crystal; space group; system; method; remark; result
Ga5PN2Sb2; R3m; -; PBEsol; -; volume per atom 19 Å³/atom
KNa2BiBr6; R3; +0.8% (0001) biaxial strain; LDA; -; volume per atom 31 Å³/atom
Mo2Ag2Cu; I4mm; at p = 4 GPa; PET-OMat-S (machine-learned potential); without LO-TO splitting; top zone-centre optical mode 223 cm^-1
NbPdSi; Pnma; -; PBEsol; without LO-TO splitting; top zone-centre optical mode 397 cm^-1
V2FeNi9; Immm; -; PBEsol; -; "mixing enthalpy with respect to I4/mmm VNi3 and I4/mmm FeNi3 12.95 meV per atom; Poisson's ratio (Voigt–Reuss–Hill average) 0.300; isotropic aggregate VP 6.529 km s⁻¹; isotropic aggregate VS 3.490 km s⁻¹; θD from elastic constants 526.7 K"
Cd3ZnSe3Te; Pm; -1.6% biaxial strain in the (010) plane; HSE06; -; "theoretical Eg^dir 1.646 eV; E_strained − E_unstrained 3.514 meV per atom; mean biaxial stress (tension positive) -1.200 GPa"
MgAgGaSe2S; P1; -; HSE06; -; "crystallographic density Dx 4.439 g/cc; nearest-neighbor distance averaged over all atoms 2.394 angstrom; lattice constant a 7.089 angstrom; lattice parameter b 7.091 angstrom; c lattice constant 7.184 angstrom; average distance between Se and its 4 nearest neighbours 2.559 angstrom"
Cd2Mg2STe2Se; Amm2; -; r2SCAN; -; average distance between Te and its 4 nearest neighbours 2.785 angstrom
YScAu2Ge2; P3m1; -; PBEsol; -; "lattice constant a 4.360 angstrom; c lattice constant 7.008 angstrom; crystallographic density Dx 9.688 g/cc; nearest-neighbor distance averaged over all atoms 2.689 angstrom"
AlBN2; Cm; +1% (100) biaxial strain; LDA; -; "E_strained − E_unstrained 3.017 meV per atom; mean biaxial stress (tension positive) 5.553 GPa"
YOs2Al2B; P4/mmm; -; HSE06; -; bulk modulus K 174 GPa
TiCuAl2; P4/mmm; -; PBEsol; -; θD from elastic constants 559.0 K